DFT results

* R-3m RbNdS2(10-14) on Fm-3m Li2Te(110): r²SCAN+rVV10 work of separation 0.541 J/m², shortest distance across 2.48 Å, interface dipole -1.29 eV
* P21/m ZrSe3(001) on I41/amd HfSiO4(101): r²SCAN+rVV10 with HSE06 band edges valence offset (film less substrate) 1.09 eV, conduction offset (film less substrate) -5.26 eV
* P-1 In4Sn3O12(001) with a P6/mmm YSi2(11-20) overlayer: r²SCAN+rVV10 with HSE06 band edges (remark: this method failed a lab check: a barrier's change between two metals on one substrate) electron barrier -0.543 eV, hole barrier 3.32 eV
* Fm-3m Au(100) on top of Fm-3m LaN(100): r²SCAN+rVV10 shortest distance across 2.18 Å, interface dipole 2.64 eV